| compound | case | theory | remark | shortest distance across the vacancy, O-N [Å] |
|---|---|---|---|---|
| Ta vacancy in a stack of amorphous HfO2 between TaN(001) electrodes with 4.8 more O per nm² | interface 1, electrode-side interfacial plane, coordination 5 N + 1 O, 8.0×10^13 cm^-2 | r²SCAN | one site in one model | 2.64 |